Cd2HgSe2Te (100) (Imm2, No. 44), 11.0 Å thick film by mBEEF -> computed minimum vertical band gap 1.034 eV
Ti2VAu intermetallic (P4/mmm, No. 123), Ni_Au, 1-in-8 replacement by HISS -> density of states within about 0.4 eV of the Fermi energy 0.732 states/eV per atom
Ba2MgAu intermetallic, (110)-oriented slab, ~8 Å thick, indexed on the ordered crystal's axes, outermost Au replaced by Cu by MGGAC -> computed VBM–CBM gap 0.00 eV
Y2TeSe2 (C2/m, No. 12) by mBEEF -> harmonic mean of the directional hole effective masses 0.431 m_e
zinc perrhenate (P-3m1, No. 164), 2D sheet, layer count 2 by r²SCAN+rVV10 -> ionisation energy 9.17 eV
ZrNbW2N4 (P-6m2) by MACE-MPA-0 (machine-learned potential) (remark: doubtful: it relaxed to a cell whose proportions differ from the given one's by over 8%) -> C44 112.3 GPa, Poisson's ratio (Voigt–Reuss–Hill average) 0.356, polycrystalline longitudinal sound velocity 5.438 km s⁻¹, speed of sound (shear waves, polycrystal) 2.571 km s⁻¹, θD^el 389.3 K
In5Sn3 intermetallic (P4/mmm, No. 123) by GGA-PBEsol -> formation energy per atom -0.01 eV atom⁻¹
Hf3Zr3VBi2 (P31m) by r2SCAN meta-GGA -> a 7.814 angstrom, unit-cell edge length c 3.809 angstrom
U2RuC2 (I4/mmm), B substituting for C, 1 in 10 by r2SCAN meta-GGA -> density of states within about 0.4 eV of the Fermi energy 0.941 states/eV per atom, spin polarization near the Fermi level 54.15 %, total spin magnetic moment of the cell 8.622 μ_B, highest spin magnetic moment among all atomic sites 1.048 μ_B
α-lithium magnesium nitride (110) (F-43m, No. 216), 5.3 Å thick film by GGA-PBEsol -> γ_surf 1.49 J m⁻²
rock salt zirconium mononitride (Fm-3m, No. 225), Fe_Zr, 1-in-16 replacement by r2SCAN meta-GGA -> energy of substitution 3.63 eV
6R-tantalum(IV) sulfide, Na_Ta (site 2 of 2), 1-in-8 replacement by PET-OMAD-S (machine-learned potential) (remark: doubtful: it includes the strain energy of another functional's geometry) -> energy of substitution 3.72 eV
1T-platinum(IV) sulfide (P-3m1, No. 164), Na_Pt, 1-in-9 replacement by PBE0 (remark: doubtful) -> total spin magnetic moment of the cell 0.000 μ_B, highest spin magnetic moment among all atomic sites 0.000 μ_B
wolframite-type nickel molybdate, Be_Ni, 1-in-4 replacement by GGA-PBEsol (remark: not the ground state) -> total spin magnetic moment of the cell 6 μ_B, highest spin magnetic moment among all atomic sites 1.497 μ_B
triiron silicide (P4/mmm, No. 123), neutral V_Si, supercell size: 32 atoms, chemical potential limit: Fe-rich by GGA-PBEsol -> ΔEf 2.53 eV
MgScZn3 intermetallic (P2_1/m, No. 11), neutral Mg_Zn (3-fold site), periodic cell with 40 atoms by r2SCAN meta-GGA -> mean radial displacement of the defect's first coordination shell (positive outward) 0.064 angstrom, maximum displacement of a host atom from its unrelaxed position 0.120 angstrom
Cr6MnFe intermetallic (P4/mmm, No. 123), Ni_Fe, 1-in-4 replacement by PET-OMat-S (machine-learned potential) -> energy of substitution 0.33 eV
CdIrAl2 intermetallic (Cmcm, No. 63) by SOGGA -> density of states within about 0.4 eV of the Fermi energy 0.328 states/eV per atom
VSnPtSe6 (vanadium tin platinum selenide) (Cm, No. 8), 2D sheet, 1L by r²SCAN+D3(BJ) -> mean nearest-neighbour distance 2.517 angstrom, distance between the outermost atomic planes 3.179 angstrom, a 3.677 angstrom, unit-cell edge length b 18.48 angstrom
CoNi3Ge2Si2 (Amm2, No. 38), Al_Co, 1-in-4 replacement by r²SCAN+rVV10 -> energy of substitution 1.57 eV
In2Ga4BP7 (Cm, No. 8), Pb_In (site 2 of 2), 1-in-4 replacement by r2SCAN meta-GGA -> a 27.86 angstrom, unit-cell edge length b 3.836 angstrom, unit-cell edge length c 5.492 angstrom, mean distance between the dopant and its 4 nearest neighbours 2.654 angstrom, volume change per atom 1.340 %
HfMo2O8, neutral O vacancy (2-fold site) in a sheet, 33-atom cell by GGA-PBEsol (remark: doubtful: the cell isn't fully relaxed) -> ionisation energy 6.41 eV
ZnBi2F8 (zinc bismuth fluoride) (C2/m, No. 12), (010) face, 3.7 Å thick film by r2SCAN meta-GGA -> ionisation energy 7.76 eV
Al12Co2Ni intermetallic (C2/m, No. 12) by GGA-PBEsol -> formation energy per atom -0.20 eV atom⁻¹